DFT results

| crystal | theory | result |
|---|---|---|
| gas-phase ligand-exchange reaction TiI4 + GeH4 → TiHI3 + GeH3I | ωB97X-D3(BJ) | activation entropy at 298 K and 1 bar relative to the separated reactants on the singlet surface -122.9 J/(mol K); ZPE contribution to ΔH‡ relative to the separated reactants on the singlet surface 1.7 kJ mol⁻¹ |
| gas-phase oxidative addition Ir(EtCp)(CO) + SiH4 → IrH(EtCp)(SiH3)(CO) | ωB97X-D3(BJ) | entropy of activation at 298 K and 1 bar relative to the separated reactants on the triplet path -143.6 J/(mol K); vibrational zero-point energy of the triplet transition state relative to that of the isolated reactants 0.6 kJ mol⁻¹ |
| the gas-phase ligand exchange GeH2Cl2 + BH3 → GeH3Cl + BH2Cl | ωB97X-D3(BJ) | activation entropy at 298 K and 1 bar relative to the separated reactants on the singlet surface -140.0 J/(mol K); ZPE contribution to ΔH‡ relative to the separated reactants on the singlet surface 12.1 kJ mol⁻¹ |
| the gas-phase abstraction Ta(CH3O)5 + F → Ta(CH3O)4(HCHO) + HF | ωB97X-D3(BJ) | activation entropy ΔS‡ at 298 K and 1 bar for the doublet pathway from isolated reactants -145.3 J/(mol K); change in zero-point energy on going from the free reactants to the doublet transition state -10.0 kJ mol⁻¹ |